At the rev-vdW-DF2//r2SCAN+rVV10 level, H2O2 on a fluorinated bixbyite In2O3(111) slab with 3.4 F in bridging sites per nm² (coverage 0.56 per nm², intact) (remark: not checked against measurements) shows an adsorption energy (negative if bound) of -1.16 eV. According to optB88-vdW//rev-vdW-DF2, adsorbed Ni(CO)4 on Al-terminated Ni2Al3(10-11) (remark: the same calculation in rev-vdW-DF2 missed its lab check) has an adsorption energy (negative if bound) of -2.34 eV and a formation energy (against Ni(s), CH4(g), H2O(g) and H2(g)) of 5.43 eV.